Relaxed structures from a DFT study of SiH3CH3 adsorbed on Ni/Si-terminated NiSi(111) precovered with 8.6 CO per nm²

They can include metastable forms and reference structures, such as a clean host or a free molecule. Learned potentials proposed many of the starting structures, and made any amorphous part.

A slab (C11H6Ni42O10Si49), relaxed in rev-vdW-DF2 with the first 51 atoms held:
118
Lattice="12.2077 0 0 -3.6401 9.4845 0 0 0 27.5" pbc="T T F"
Si 10.925 0.632 6
Si 5.643 3.794 6
Si 0.36 6.955 6
Ni 10.224 2.833 6.214
Ni 4.942 5.995 6.214
Ni -0.341 9.156 6.214
Si 5.426 0.475 6.349
Si 0.144 3.637 6.349
Si 7.069 6.798 6.349
Si 1.746 1.488 6.425
Si 8.671 4.65 6.425
Si 3.389 7.811 6.425
Ni 3.874 2.291 6.56
Ni -1.409 5.453 6.56
Ni 5.516 8.614 6.56
Si 8.455 1.331 6.774
Si 3.172 4.492 6.774
Si -2.11 7.654 6.774
Ni 6.365 2.25 7.511
Ni 1.083 5.412 7.511
Ni 8.008 8.573 7.511
Ni -0.119 1.743 7.78
Ni 6.806 4.905 7.78
Ni 1.523 8.066 7.78
Si 9.998 2.662 8.517
Si 4.716 5.824 8.517
Si -0.567 8.985 8.517
Ni 2.372 1.702 8.731
Ni 9.297 4.863 8.731
Ni 4.015 8.025 8.731
Si 6.102 0.357 8.942
Si 4.499 2.505 8.866
Si 0.82 3.518 8.942
Si -0.783 5.667 8.866
Si 7.745 6.68 8.942
Si 6.142 8.828 8.866
Ni 8.229 1.16 9.077
Ni 2.947 4.321 9.077
Ni -2.336 7.483 9.077
Si 0.603 0.2 9.291
Si 7.528 3.361 9.291
Si 2.246 6.522 9.291
Ni 10.721 1.119 10.028
Ni 5.438 4.28 10.028
Ni 0.156 7.441 10.028
Ni 4.236 0.612 10.296
Ni -1.046 3.773 10.296
Ni 5.879 6.934 10.296
Si 2.147 1.531 11.033
Si 9.072 4.692 11.033
Si 3.789 7.854 11.033
Ni 8.357 6.858 11.205
Ni 6.682 0.578 11.283
Ni 1.386 3.742 11.305
Si 8.839 1.383 11.351
Si 5.196 2.417 11.432
Si 3.562 4.553 11.378
Si -1.705 7.678 11.398
Si 6.859 8.704 11.435
Ni 2.041 6.329 11.461
Ni 7.303 3.206 11.635
Si -0.073 5.546 11.559
Ni -3.249 9.474 11.623
Si -0.294 2.236 11.875
Si 6.498 5.419 11.893
Si 1.313 8.509 11.878
Ni 9.749 3.108 12.597
Ni 4.965 8.919 12.638
Ni -0.791 9.463 12.579
Ni 3.314 2.642 12.654
Ni -1.996 5.783 12.828
Ni 4.289 6.288 12.775
Si 8.161 6.618 13.515
Si 6.459 0.336 13.608
Si 2.187 6.574 13.717
Ni 5.876 2.592 13.818
Si 1.141 3.656 13.786
Si 0.943 0.45 13.87
Si 9.514 1.153 13.886
Si 7.908 3.822 13.866
Ni 7.415 8.827 13.864
Si 4.194 4.33 14.004
Si -1.103 7.562 13.975
Si 3.885 1.222 14.265
Ni -0.615 2.098 14.251
Ni 6.218 5.429 14.311
Si 5.355 7.569 14.341
Ni 1.036 8.523 14.289
Si -1.544 4.239 14.407
Ni 0.17 5.728 14.485
C 8.048 0.145 14.552
C 2.779 3.235 14.592
C -2.021 8.703 15.282
O 3.074 2.141 15.464
O 4.607 8.586 15.5
C 6.201 2.385 15.557
C 9.115 4.084 15.56
C 7.374 8.633 15.64
C -0.489 2.117 16.044
C 6.285 5.554 16.099
C 1.317 8.581 16.056
C -0.082 5.802 16.256
O -1.986 8.738 16.48
H 3.203 5.622 16.596
O 6.367 2.207 16.682
O 8.824 4.084 16.714
O 7.403 8.519 16.785
O -0.368 2.154 17.183
O 6.321 5.69 17.237
O 1.56 8.616 17.176
O -0.252 5.86 17.392
H 1.844 3.915 17.63
H 4.249 3.817 17.823
Si 3.075 4.736 17.808
C 2.998 5.797 19.349
H 2.133 6.474 19.313
H 3.907 6.407 19.445
H 2.908 5.173 20.249

A slab (C11H6Ni42O10Si49), relaxed in rev-vdW-DF2 with the first 51 atoms held:
118
Lattice="12.2077 0 0 -3.6401 9.4845 0 0 0 27.5" pbc="T T F"
Si 10.925 0.632 6
Si 5.643 3.794 6
Si 0.36 6.955 6
Ni 10.224 2.833 6.214
Ni 4.942 5.995 6.214
Ni -0.341 9.156 6.214
Si 5.426 0.475 6.349
Si 0.144 3.637 6.349
Si 7.069 6.798 6.349
Si 1.746 1.488 6.425
Si 8.671 4.65 6.425
Si 3.389 7.811 6.425
Ni 3.874 2.291 6.56
Ni -1.409 5.453 6.56
Ni 5.516 8.614 6.56
Si 8.455 1.331 6.774
Si 3.172 4.492 6.774
Si -2.11 7.654 6.774
Ni 6.365 2.25 7.511
Ni 1.083 5.412 7.511
Ni 8.008 8.573 7.511
Ni -0.119 1.743 7.78
Ni 6.806 4.905 7.78
Ni 1.523 8.066 7.78
Si 9.998 2.662 8.517
Si 4.716 5.824 8.517
Si -0.567 8.985 8.517
Ni 2.372 1.702 8.731
Ni 9.297 4.863 8.731
Ni 4.015 8.025 8.731
Si 6.102 0.357 8.942
Si 4.499 2.505 8.866
Si 0.82 3.518 8.942
Si -0.783 5.667 8.866
Si 7.745 6.68 8.942
Si 6.142 8.828 8.866
Ni 8.229 1.16 9.077
Ni 2.947 4.321 9.077
Ni -2.336 7.483 9.077
Si 0.603 0.2 9.291
Si 7.528 3.361 9.291
Si 2.246 6.522 9.291
Ni 10.721 1.119 10.028
Ni 5.438 4.28 10.028
Ni 0.156 7.441 10.028
Ni 4.236 0.612 10.296
Ni -1.046 3.773 10.296
Ni 5.879 6.934 10.296
Si 2.147 1.531 11.033
Si 9.072 4.692 11.033
Si 3.789 7.854 11.033
Ni 8.356 6.858 11.205
Ni 6.68 0.579 11.289
Ni 1.385 3.742 11.301
Si 8.838 1.381 11.352
Si 5.193 2.419 11.434
Si 3.561 4.556 11.378
Si -1.704 7.676 11.398
Si 6.86 8.704 11.433
Ni 2.042 6.329 11.463
Ni 7.304 3.206 11.633
Si -0.072 5.546 11.556
Ni -3.248 9.473 11.624
Si -0.293 2.236 11.874
Si 6.5 5.418 11.893
Si 1.309 8.507 11.876
Ni 9.752 3.107 12.595
Ni 4.968 8.915 12.637
Ni -0.791 9.464 12.577
Ni 3.304 2.653 12.655
Ni -1.993 5.781 12.826
Ni 4.295 6.287 12.775
Si 8.164 6.614 13.515
Si 6.462 0.32 13.611
Si 2.197 6.585 13.718
Ni 5.886 2.58 13.809
Si 1.152 3.648 13.798
Si 0.948 0.453 13.871
Si 9.517 1.151 13.882
Si 7.916 3.822 13.866
Ni 7.421 8.826 13.862
Si 4.204 4.323 14.01
Si -1.103 7.557 13.976
Si 3.899 1.225 14.247
Ni -0.614 2.095 14.251
Ni 6.222 5.425 14.313
Si 5.366 7.566 14.342
Ni 1.027 8.521 14.288
Si -1.529 4.24 14.401
Ni 0.188 5.728 14.488
C 8.053 0.139 14.552
C 2.788 3.236 14.616
C -2.023 8.7 15.279
O 3.089 2.123 15.459
C 6.251 2.371 15.541
O 4.616 8.583 15.501
C 9.134 4.083 15.56
C 7.378 8.611 15.636
C -0.525 2.098 16.048
C 6.297 5.512 16.102
C 1.202 8.682 16.064
C -0.046 5.761 16.264
O -1.989 8.733 16.477
O 6.442 2.186 16.662
O 8.852 4.075 16.715
H 3.147 6.256 16.83
O 7.407 8.479 16.779
O -0.442 2.118 17.19
O 6.349 5.604 17.244
O 1.345 8.829 17.192
O -0.201 5.771 17.403
H 4.288 3.536 17.733
H 1.876 3.622 17.692
C 3.162 6.07 17.918
Si 3.096 4.231 18.298
H 4.072 6.532 18.326
H 2.298 6.587 18.358
H 3.064 4.004 19.772

A slab (C11H6Ni42O10Si49), relaxed in rev-vdW-DF2 with the first 51 atoms held:
118
Lattice="12.2077 0 0 -3.6401 9.4845 0 0 0 27.5" pbc="T T F"
Si 10.925 0.632 6
Si 5.643 3.794 6
Si 0.36 6.955 6
Ni 10.224 2.833 6.214
Ni 4.942 5.995 6.214
Ni -0.341 9.156 6.214
Si 5.426 0.475 6.349
Si 0.144 3.637 6.349
Si 7.069 6.798 6.349
Si 1.746 1.488 6.425
Si 8.671 4.65 6.425
Si 3.389 7.811 6.425
Ni 3.874 2.291 6.56
Ni -1.409 5.453 6.56
Ni 5.516 8.614 6.56
Si 8.455 1.331 6.774
Si 3.172 4.492 6.774
Si -2.11 7.654 6.774
Ni 6.365 2.25 7.511
Ni 1.083 5.412 7.511
Ni 8.008 8.573 7.511
Ni -0.119 1.743 7.78
Ni 6.806 4.905 7.78
Ni 1.523 8.066 7.78
Si 9.998 2.662 8.517
Si 4.716 5.824 8.517
Si -0.567 8.985 8.517
Ni 2.372 1.702 8.731
Ni 9.297 4.863 8.731
Ni 4.015 8.025 8.731
Si 6.102 0.357 8.942
Si 4.499 2.505 8.866
Si 0.82 3.518 8.942
Si -0.783 5.667 8.866
Si 7.745 6.68 8.942
Si 6.142 8.828 8.866
Ni 8.229 1.16 9.077
Ni 2.947 4.321 9.077
Ni -2.336 7.483 9.077
Si 0.603 0.2 9.291
Si 7.528 3.361 9.291
Si 2.246 6.522 9.291
Ni 10.721 1.119 10.028
Ni 5.438 4.28 10.028
Ni 0.156 7.441 10.028
Ni 4.236 0.612 10.296
Ni -1.046 3.773 10.296
Ni 5.879 6.934 10.296
Si 2.147 1.531 11.033
Si 9.072 4.692 11.033
Si 3.789 7.854 11.033
Ni 8.358 6.859 11.207
Ni 6.681 0.579 11.284
Si 8.838 1.384 11.349
Ni 1.387 3.738 11.3
Si 5.196 2.418 11.432
Si 3.561 4.551 11.377
Si -1.702 7.678 11.402
Si 6.861 8.704 11.431
Ni 2.041 6.328 11.461
Ni 7.304 3.206 11.633
Si -0.071 5.543 11.568
Ni -3.247 9.474 11.625
Si -0.298 2.234 11.87
Si 6.501 5.419 11.89
Si 1.309 8.509 11.879
Ni 9.747 3.111 12.598
Ni 4.967 8.918 12.633
Ni -0.792 9.464 12.584
Ni 3.312 2.641 12.655
Ni -1.993 5.785 12.832
Ni 4.297 6.29 12.766
Si 8.162 6.614 13.516
Si 6.461 0.334 13.608
Si 2.204 6.597 13.713
Ni 5.88 2.591 13.814
Si 1.144 3.631 13.779
Si 0.945 0.454 13.877
Si 9.512 1.151 13.875
Si 7.909 3.827 13.866
Ni 7.421 8.826 13.859
Si 4.196 4.33 13.997
Si -1.099 7.559 13.992
Ni -0.625 2.095 14.247
Si 3.891 1.228 14.269
Ni 6.212 5.428 14.308
Si 5.366 7.571 14.335
Ni 1.035 8.528 14.292
Si -1.543 4.244 14.409
C 8.051 0.142 14.548
Ni 0.194 5.713 14.457
C 2.784 3.238 14.597
C -2.013 8.715 15.292
O 3.088 2.151 15.473
C 6.229 2.375 15.547
O 4.615 8.584 15.495
C 9.111 4.111 15.56
C 7.387 8.608 15.632
C -0.618 2.101 16.042
C 6.237 5.544 16.099
C 1.294 8.588 16.064
C 0.12 5.673 16.244
O -1.97 8.762 16.489
O 6.415 2.183 16.668
O 8.813 4.138 16.712
O 7.421 8.473 16.775
H 3.137 4.753 17.056
O -0.625 2.117 17.189
O 6.228 5.676 17.238
O 1.518 8.63 17.188
O 0.121 5.602 17.391
H 2.067 2.089 18.15
H 4.735 3.552 18.407
Si 3.382 4.178 18.423
C 2.083 2.911 18.88
H 1.08 3.356 18.927
H 3.398 5.323 19.382
H 2.309 2.484 19.868

A slab (C11H6Ni42O10Si49), relaxed in rev-vdW-DF2 with the first 51 atoms held:
118
Lattice="12.2077 0 0 -3.6401 9.4845 0 0 0 27.5" pbc="T T F"
Si 10.925 0.632 6
Si 5.643 3.794 6
Si 0.36 6.955 6
Ni 10.224 2.833 6.214
Ni 4.942 5.995 6.214
Ni -0.341 9.156 6.214
Si 5.426 0.475 6.349
Si 0.144 3.637 6.349
Si 7.069 6.798 6.349
Si 1.746 1.488 6.425
Si 8.671 4.65 6.425
Si 3.389 7.811 6.425
Ni 3.874 2.291 6.56
Ni -1.409 5.453 6.56
Ni 5.516 8.614 6.56
Si 8.455 1.331 6.774
Si 3.172 4.492 6.774
Si -2.11 7.654 6.774
Ni 6.365 2.25 7.511
Ni 1.083 5.412 7.511
Ni 8.008 8.573 7.511
Ni -0.119 1.743 7.78
Ni 6.806 4.905 7.78
Ni 1.523 8.066 7.78
Si 9.998 2.662 8.517
Si 4.716 5.824 8.517
Si -0.567 8.985 8.517
Ni 2.372 1.702 8.731
Ni 9.297 4.863 8.731
Ni 4.015 8.025 8.731
Si 6.102 0.357 8.942
Si 4.499 2.505 8.866
Si 0.82 3.518 8.942
Si -0.783 5.667 8.866
Si 7.745 6.68 8.942
Si 6.142 8.828 8.866
Ni 8.229 1.16 9.077
Ni 2.947 4.321 9.077
Ni -2.336 7.483 9.077
Si 0.603 0.2 9.291
Si 7.528 3.361 9.291
Si 2.246 6.522 9.291
Ni 10.721 1.119 10.028
Ni 5.438 4.28 10.028
Ni 0.156 7.441 10.028
Ni 4.236 0.612 10.296
Ni -1.046 3.773 10.296
Ni 5.879 6.934 10.296
Si 2.147 1.531 11.033
Si 9.072 4.692 11.033
Si 3.789 7.854 11.033
Ni 8.356 6.859 11.214
Ni 6.681 0.579 11.285
Ni 1.39 3.731 11.281
Si 8.841 1.386 11.353
Si 5.195 2.417 11.427
Si 3.561 4.558 11.369
Si -1.701 7.669 11.41
Si 6.857 8.704 11.432
Ni 2.035 6.328 11.463
Ni 7.303 3.203 11.63
Si -0.072 5.531 11.608
Ni -3.249 9.469 11.613
Si -0.31 2.228 11.862
Si 6.508 5.419 11.888
Si 1.306 8.515 11.874
Ni 3.312 2.648 12.65
Ni 9.747 3.115 12.606
Ni 4.967 8.925 12.637
Ni -0.792 9.461 12.578
Ni 4.311 6.3 12.754
Ni -2.002 5.785 12.857
Si 8.159 6.607 13.532
Si 6.47 0.341 13.612
Si 1.147 3.595 13.728
Si 2.245 6.669 13.704
Si 0.935 0.463 13.841
Ni 5.868 2.594 13.81
Si 9.521 1.152 13.889
Si 7.894 3.814 13.855
Ni 7.422 8.823 13.865
Si 4.193 4.338 13.975
Si -1.105 7.564 14.024
Si 3.876 1.235 14.264
Ni -0.617 2.108 14.252
Ni 6.211 5.423 14.313
Ni 0.222 5.688 14.34
Si 5.378 7.572 14.336
Ni 1.031 8.551 14.293
Si -1.578 4.253 14.451
C 8.055 0.147 14.559
C 2.777 3.256 14.59
C -2.006 8.784 15.284
O 3.073 2.164 15.462
O 4.62 8.582 15.497
C 6.131 2.371 15.559
C 9.051 3.998 15.564
C 7.406 8.597 15.637
C -0.459 2.123 16.042
C 0.52 5.545 16.096
C 6.158 5.471 16.107
C 1.253 8.598 16.068
O -1.945 8.918 16.474
O 6.246 2.183 16.689
O 8.73 3.865 16.702
O 7.441 8.447 16.779
H -2.079 6.276 17.131
O -0.307 2.16 17.178
O 0.863 5.387 17.182
O 6.063 5.513 17.249
O 1.459 8.633 17.196
Si -2.257 6.171 18.617
H 8.485 6.217 18.893
H -1.725 4.84 19.034
H -1.745 8.538 19.179
H -0.278 7.536 19.264
C -1.353 7.56 19.49
H -1.471 7.469 20.58
